According to DFT (r2SCAN), Sr2Pd2Au2Si3Ge (space group C2) has an average nearest-neighbor distance around Si (CN = 5) of 2.505 Å and an average nearest-neighbor distance around Ge (CN = 5) of 2.607 Å.
At the DFT (r2SCAN) level, orthorhombic CaAuAgSiGe (space group C222_1) shows an average nearest-neighbor distance around Si (CN = 5) of 2.509 Å.